Computed values

[PBE] TiSi3C4 (space group P3m1), (11-20) surface, 4.7 Å film: mean distance to the nearest neighbour = 1.849 Å, distance between the film's outermost nuclei = 3.386 Å, shortest distance between two atoms = 1.784 Å
[r2SCAN] (001) rock salt yttrium mononitride surface (space group Fm-3m), 7.3 Å film: mean distance to the nearest neighbour = 2.373 Å, distance between the film's outermost nuclei = 4.777 Å, shortest distance between two atoms = 2.356 Å
[PBEsol] NaPd3 (space group I4/mmm), (100) surface, 5.9 Å film: mean distance to the nearest neighbour = 2.684 Å, distance between the film's outermost nuclei = 5.033 Å, shortest distance between two atoms = 2.574 Å
[PBE] (11-20) Y2ScAlN4 surface (space group R3m), 8.2 Å film: mean distance to the nearest neighbour = 2.130 Å, distance between the film's outermost nuclei = 6.919 Å, shortest distance between two atoms = 1.895 Å
[PBEsol] BeTe (space group F-43m), (110) surface, 11.9 Å film: mean distance to the nearest neighbour = 2.396 Å, distance between the film's outermost nuclei = 10.26 Å, shortest distance between two atoms = 2.365 Å
[PBEsol] (11-20) rhombohedral LAO surface (space group R-3c), 10.7 Å film: mean distance to the nearest neighbour = 1.968 Å, distance between the film's outermost nuclei = 10.01 Å, shortest distance between two atoms = 1.812 Å
[PBEsol] (11-20) InGaAsSb surface (space group P3m1), 4.3 Å film: mean distance to the nearest neighbour = 2.502 Å, distance between the film's outermost nuclei = 2.757 Å, shortest distance between two atoms = 2.412 Å
[PBE] Li3Mg2 (space group C2/m), (100) surface, 14.4 Å film: mean distance to the nearest neighbour = 2.925 Å, distance between the film's outermost nuclei = 12.14 Å, shortest distance between two atoms = 2.911 Å
[PBEsol] (010) Ta2NbP3 surface (space group Amm2), 9.9 Å film (remark: doubtful: the cells may differ in a second way, such as a distortion that only some of them made, so their differences needn't come from the stated change): mean distance to the nearest neighbour = 2.501 Å, distance between the film's outermost nuclei = 8.771 Å, shortest distance between two atoms = 2.445 Å
[rev-vdW-DF2] GeBi2Te4 (space group R-3m), nanosheet, 1 layer: mean distance to the nearest neighbour = 3.036 Å, height between the outermost atoms = 11.07 Å, lattice constant a = 4.332 Å
[PBEsol] (001) B1 cadmium(II) oxide surface, 14.1 Å film: mean distance to the nearest neighbour = 2.349 Å, distance between the film's outermost nuclei = 11.78 Å, shortest distance between two atoms = 2.340 Å
[r2SCAN] (11-20) ordered ZnS0.75Se0.25 surface (space group P3m1), 5.7 Å film: mean distance to the nearest neighbour = 2.289 Å, distance between the film's outermost nuclei = 4.333 Å, shortest distance between two atoms = 2.241 Å